alpha-Al₂O₃ (R-3c, No. 167), F_O–Zr_Al pair, in its lowest form at each charge
functional: HSE
remark: the supercell may bias an open shell's anisotropy; not checked against measurements
lowest principal value of the force dipole tensor at defect charge q = -1, Fermi level at the top of the valence band (positive when it dilates the crystal): 14.5 eV
middle eigenvalue of the elastic dipole tensor, charge state -1, EF at the valence band maximum (positive for lattice expansion): 26.4 eV
largest principal value of the elastic dipole tensor in charge state -1 with the Fermi level at the VBM (positive for lattice expansion): 38.1 eV